Calculated properties

1. LiYW2O8 (P2/c), Hg substituting for Li, 1 in 4: r2SCAN+rVV10 total spin moment m$_s$ of the cell 1 μ_B, maximum local spin moment 0.188 μ_B